Computed values

La2Ag3NiAl2 [P3m1], on the lattice of La2Pd3NiAl2 by OFR2 → density of states within about 0.2 eV of the Fermi energy 0.806 states/eV per atom
trigonal Sr₃S₂Se [#164] by rMGGAC → effective mass of electrons 0.41 m_0